{"formula": "cubic copper (Cu)", "sg": "Fm-3m", "case": "adsorbed atomic Br on the (111) surface, 12.4 Å terraces separated by type-A steps on unreconstructed (557), with one step-bound Br for every 7.6 Å of step, each attached to 2 edge Cu", "xc": "DFT-PBEsol", "remark": "not checked against measurements", "energy relative to the most stable terrace site [eV]": -0.24}
{"formula": "cubic titanium nitride (TiN)", "sg": "Fm-3m", "case": "adsorbed atomic O on the (100) surface, O adsorbed at the step of unreconstructed (501) (step line along [010], 10.5 Å terraces), one per 8.4 Å of step, bonded to 1 Ti of the step foot and 1 Ti of the step edge", "xc": "DFT-PBEsol", "remark": "not checked against measurements", "energy relative to the most stable terrace site [eV]": -1.48}
{"formula": "cubic aluminum (Al)", "sg": "Fm-3m", "case": "adsorbed atomic N on the (111) surface, unreconstructed stepped (332), B-step geometry (close-packed, triangular microfacet), terraces of 13.1 Å, N adsorbed at the step at one per 8.5 Å, bonded Al: 2 at the step foot, 1 on the terrace, 1 at the step edge", "xc": "DFT-PBEsol", "remark": "not checked against measurements", "energy relative to the most stable terrace site [eV]": -0.15}
{"formula": "hexagonal ruthenium (Ru)", "sg": "P63/mmc", "case": "adsorbed atomic Si on the (0001) surface, unreconstructed, B step (close-packed, triangular microfacet) on vicinal (01-19), mean terrace width 10.5 Å, alternating A and B steps, one Si per 8.1 Å of step, Si at the step bonded to 1 Ru of the step foot, 2 Ru of the terrace and 2 Ru of the step edge", "xc": "DFT-PBEsol", "remark": "not checked against measurements", "energy relative to the most stable terrace site [eV]": -0.83}